## amorphous indium-gallium oxide (1:2 In:Ga), In atom (neighbours O at 2.02, 2.07, 2.17, 2.18 and 2.24 Å; nearest metal Ga at 3.08 Å; 3.07 Å from the defect) at an O vacancy (charge +2; the missing O was bonded to 1 In and 2 Ga; nearest metals Ga at 2.4 Å, In at 2.5 Å, Ga at 2.5 Å, In at 3.1 Å and Ga at 3.6 Å)
DFT (r2SCAN) results
remark: such values missed their lab check, which had only other elements; a learned potential made the glass; includes a lasting rearrangement of the glass
quadrupole coupling constant C_Q of ¹¹⁵In: -240 MHz
EFG asymmetry parameter η: 0.40

## amorphous indium-zinc oxide (5:1 In:Zn), O atom (neighbours In at 2.08 Å (which has 4 O), In at 2.22 Å (6 O), In at 2.35 Å (6 O), In at 2.35 Å (6 O); 3.2 Å from the defect) at an O vacancy holding one H (charge 0; as H on metal; the missing O was bonded to 3 In; nearest metals In at 2.1 Å, In at 2.1 Å, In at 2.2 Å, In at 3.1 Å and Zn at 3.5 Å)
DFT (r2SCAN) results
remark: a learned potential made the glass; the structure isn't a minimum in HSE06; it may ionize in a larger cell; this form is never the stable one in HSE06
s-orbital spin population in the atom's PAW sphere: 0.005 electrons
n_p↑ − n_p↓ within the atomic PAW sphere: 0.061 electrons

## 4H-SiC, complex formed by a Si-on-C antisite and Si-site vanadium, 4H, charge +2, S=1/2, C_h and Si_h sites, nearly Cs-symmetric
PBEsol on HSE06 geometries results
total carbon spin population: 0.15 electrons
total silicon spin population: 0.12 electrons
total vanadium spin population: 0.73 electrons

## a-InGaZnO (In:Ga:Zn = 1:4:1), O atom (neighbours Ga at 1.80 Å (which has 4 O), In at 2.03 Å (5 O)), melt-quench model no. 2, without defects, 1 eV smearing, energy calibration from the experimental ZnO peak position
LAK with a full core hole on r²SCAN geometries results
remark: not checked against measurements; a learned potential made the glass
O K-edge absorption intensity at the top of peak 1 of 2 (as a cross section): 0.99 Mb
X-ray absorption cross-section σ at the 2nd of 2 O K-edge peaks: 0.58 Mb

## a-InGaZnO (In:Ga:Zn = 3:1:1), In atom (bonded to 6 O; 3.80 Å from the defect) at interstitial H (charge -1; as H on metal; nearest metals Zn at 1.6 Å, In at 2.3 Å, In at 2.6 Å, Zn at 3.7 Å and Ga at 3.7 Å)
HSE06 on r²SCAN geometries results
remark: such values missed their lab check, which had only other elements; a learned potential made the glass; usually not the lowest form at this charge; includes a lasting rearrangement of the glass
quadrupole coupling constant C_Q of ¹¹⁵In: -185 MHz

## Al/Ta co-substituted Pca2₁ ZrO2 (Al on 6.25% of cation sites, Ta on 6.25% of cation sites), +2% biaxial strain relative to the polar phase's (001) plane, lowest-energy orientation for this phase, one Zr28Al2Ta2O64 SQS cell
DFT (r2SCAN) results
remark: not checked against measurements
min(a_pc, b_pc, c_pc): 4.991 Å
intermediate pseudocubic lattice parameter: 5.131 Å
longest edge of the pseudocubic cell: 5.401 Å

## α-Al2O3 (R-3c, no. 167), complex formed by O-site F and Al-site Mg, charge -1, spin 1/2, about C1 symmetry, nucleus: O with 4 Al at 1.86 to 1.99 Å, 1.9 Å from the atom with the most spin
PBEsol on HSE06 geometries results
remark: this charge is never the stable one
Fermi contact hyperfine coupling a_iso of ¹⁷O: -69.9 MHz
¹⁷O anisotropic hfi parameter (A∥ − a)/2: -2.60 MHz
¹⁷O quadrupolar coupling constant C_Q: 2.34 MHz
∫(ρ↑ − ρ↓) dV over the atom's Voronoi cell: 0.028 electrons

## Si(110) covered with hydrogen except at the reacting site, band of the Si-H stretch of SiH2 bonded to Ge and Si (2 modes per cell) at the reacting site after the step Si2H6(g) → Si2H5* + H* (at two bonded surface atoms (bare Si and bare Ge)), 1.3 nm² supercell
r²SCAN+rVV10 results
remark: the product may have lower forms
average length of the stretching bonds: 1.491 Å
longitudinal interatomic force constant (Cartesian IFC) of the bond: 16.1 eV/Å²

## F⁻-induced Si–N bond scission in the SiCN model cluster SiF3-N(CH3)SiH3 in water, 3 extra explicit H2O, [etchant] = 1 M, associative pathway
ωB97M-V/SMD//B3LYP-D4 results
remark: this method missed its lab check
electronic energy of the fourth transition state (Si–N bond breaking) with respect to the isolated reactants: -114.8 kJ mol⁻¹
relative electronic energy of the product complex (separated reactants set to zero): -130.9 kJ mol⁻¹

## bare β-Ga2O3(010), etch step PF3(g) → F (on 2 Ga) + PF2 (on 1 Ga and 1 O), with the surface's Ga-O parted (PF3 breaking its P-F bond), 1.37 nm² cell
RPBE//r²SCAN+rVV10 results
remark: not checked against measurements; the path starts from an adduct; the saddle covers only a later part of the step; the saddle covers only part of the step; the surface is metastable, as it has a lower form
backward barrier: 2.03 eV

## Sr/W co-substituted Pca2₁ Hf0.5Zr0.5O2 (Sr on 6.25% of cation sites, W on 6.25% of cation sites), stress-free cell, one SQS of composition Hf14Zr14Sr2W2O64, uniform +P to -P reversal, polar ↔ spacer layers
DFT (PBEsol) results
remark: not checked against measurements
ferroelectric switching energy barrier: 29.1 meV per formula unit
ΔE between final and initial polarization states, E_final − E_initial, with dopants kept on their original sites: -6.8 meV per formula unit
½ΔP on switching, c-axis component: 52.7 μC cm⁻²

## ZB GaAs, complex formed by As-site N and a H interstitial defect, charge 0, spin 1/2, about C3v symmetry, nucleus: H with 1 N at 1.04 Å, part of the defect, 2.19 Å from the atom with the most spin
hybrid DFT (HSE06) results
isotropic hyperfine constant a of the ¹H nucleus: -28.2 MHz
¹H anisotropic hyperfine constant b (A∥ = a + 2b): 21.9 MHz
∫(ρ↑ − ρ↓) dV over the atom's Voronoi cell: 0.199 electrons
s-orbital spin population in the atom's PAW sphere: -0.006 electrons
N_p↑ − N_p↓ in the atom's PAW sphere: 0.014 electrons

## In2O3 with an amorphous structure, O atom (bonded to 3 In; 3.70 Å from the defect) at interstitial H (charge -1; as a hydroxyl; nearest metals In at 2.5 Å, In at 2.7 Å, In at 2.9 Å, In at 2.9 Å and In at 3.1 Å)
HSE06 on r²SCAN geometries results
remark: such values missed their lab check; a learned potential made the glass; the structure isn't a minimum in HSE06; it may ionize in a larger cell; metals trap two of the electrons, and in HSE06 such forms are almost never as stable as charge +1
nuclear quadrupole coupling constant C_Q of ¹⁷O: 5.47 MHz

## GaSb (F-43m) at 6.25% Se occupancy of the Sb site (1.1×10²¹ Se atoms per cm³), neutral dopants in a periodic supercell, lattice constants fixed at the undoped r2SCAN+rVV10 values, without SOC
TASK on r²SCAN geometries results
remark: not checked against measurements; the band is ill-defined at some k-points; the mass is rough, as the band is strongly mixed
band velocity at the Fermi surface normalized to the undoped band's (corrected for the dopant array's band folding): 0.93

## (111) face of bare iridium, ordered monolayer of C6H6O (R-OH → RO* + ½ H2, R = phenyl), 4.49 × 10¹⁴ molecules/cm², 2 per cell
optB88-vdW on rev-vdW-DF2 geometries results
remark: not checked against measurements; noisy by about 0.05 eV
work function Φ of the uncoated substrate: 5.77 eV

## HI* → H* + I* on Si-terminated CoSi2(111)
RPBE//rev-vdW-DF2 results
remark: probably too high; no saddle, as the path falls straight to the products
forward barrier on the proposed reaction coordinate, measured from the adsorbed reactant: 0.18 eV
maximum energy along the proposed reaction path, relative to the gas-phase reactant: 0.24 eV